Simulation summary

* Sr3Al2N4 (Pnna), 300 K: r2SCAN median speed (heat carriers along the worst direction) 2.3 km/s, median lifetime (heat carriers along the worst direction) 9.8 ps
* Cu2SiSeS2 (Imm2): HSE06 + spin-orbit coupling undoped Seebeck coefficient with scattering by density of states (600 K) -704 μV/K, undoped Seebeck coefficient with scattering by density of states (900 K) -473 μV/K